First-principles data

a-InGaZnO4 obtained at a quenching rate of 3 K ps⁻¹, Zn atom (bonded to 4 O at 1.88 to 2.00 Å), defect-free, quenched sample 8; LAK on r²SCAN geometries (remark: such values missed their lab check; a learned potential made the glass); ⁶⁷Zn quadrupole coupling C_Q (eQV_zz/h): -18.8 MHz